| formula | symmetry | system | functional | remark | result |
|---|---|---|---|---|---|
| LaMnSiN | P4/nmm, No. 129 | Zn(Mn) center, 1 out of 8 | PBEsol | - | density of states within about 0.4 eV of the Fermi level 0.455 states/eV per atom; spin polarisation near the Fermi level 16.37 %; net spin moment of the cell 8.286 μB; largest spin moment on one atom 1.416 μB |
| AgCuSnTe₃ | P2₁/m, No. 11 | neutral Te(Ag) center, supercell size: 24 atoms | BEEF-vdW | doubtful: the cells may differ in a second way, such as a distortion that only some of them made, so their differences needn't come from the stated change | density of states within about 0.4 eV of the Fermi level 0.431 states/eV per atom |
| Zr6RuInSi | P-6 | - | WC | - | density of states within about 0.4 eV of the Fermi level 1.089 states/eV per atom |
| Ti2NbSn | Ama2 | neutral Ti vacancy (site 1 of 2), 32-atom cell | HSE06 | - | density of states within about 0.4 eV of the Fermi level 0.891 states/eV per atom |
| CaYNi₂As₂ | P6₃/mmc, No. 194 | Zn(Ni) center, 1 out of 12 | AM05 | - | density of states within about 0.4 eV of the Fermi level 0.517 states/eV per atom |
| ordered Ta₀.₂₅Nb₀.₇₅P | Cm, No. 8 | - | r2SCAN | - | density of states within about 0.4 eV of the Fermi level 0.477 states/eV per atom; energy of mixing from TaP and NbP in the Cmcm structure 0.078 meV/atom |
| Si7C | Cm | - | LDA | - | density of states within about 0.4 eV of the Fermi level 0.099 states/eV per atom |
| ScZrSnC | P6̄m2, No. 187 | N(C) center, 1 out of 8 | r2SCAN | - | density of states within about 0.4 eV of the Fermi level 0.329 states/eV per atom |
| CaYAgCu | F4̄3m, No. 216 | neutral Ca(Y) center, supercell size: 32 atoms | LDA | - | density of states within about 0.4 eV of the Fermi level 0.706 states/eV per atom |
| Zr₃MoRu₂Si₃ | Cm, No. 8 | neutral Si(Ru) center, supercell size: 27 atoms | r2SCAN+D3(BJ) | - | density of states within about 0.4 eV of the Fermi level 0.364 states/eV per atom |
| La₆GeP₂Te₃ | P1̄, No. 2 | neutral V(La) center (next to 2 Ge, 1 P and 3 Te), supercell size: 36 atoms | HSE06 | doubtful: the average over energy may be far from the value at the Fermi level itself, and can even change the other way | density of states within about 0.4 eV of the Fermi level 0.257 states/eV per atom |
| CaC₆ | P6₃/mmc, No. 194 | - | HSE06 | - | density of states within about 0.4 eV of the Fermi level 0.166 states/eV per atom |